{"formula": "MgBe5N4", "sg": "No. 10", "xc": "GGA-PBE", "atomic volume [A^3/atom]": 7.3}